Calculated properties

## YGeTaO6 in P-31m
r2SCAN results
energy relative to the P-31c order: 18.64 meV/atom